First-principles data

## Cr2NCl (P3m1)
PET-OMat-S (machine-learned potential) results
elastic constant C44: 26.61 GPa
Poisson's ratio (Hill average): 0.280
longitudinal speed of sound in a polycrystal: 4.808 km/s
transverse speed of sound in a polycrystal: 2.659 km/s
elastic Debye temperature: 365.1 K

## Bi6PbSe10 (#166)
PET-OMat-S+D3(BJ) (machine-learned potential) results
elastic constant C44: 23.51 GPa

## In2Zn2O5 (#194)
MACE-MPA-0 (machine-learned potential) results
elastic constant C44: 44.72 GPa
Poisson's ratio (Hill average): 0.354
longitudinal speed of sound in a polycrystal: 5.686 km/s
transverse speed of sound in a polycrystal: 2.706 km/s
elastic Debye temperature: 380.4 K

## CsGeFI2 (P4/mmm)
PET-MAD-S 1.6 (machine-learned potential) results
elastic constant C44: 14.27 GPa
Poisson's ratio (Hill average): 0.269
longitudinal speed of sound in a polycrystal: 3.102 km/s
transverse speed of sound in a polycrystal: 1.743 km/s
elastic Debye temperature: 179.6 K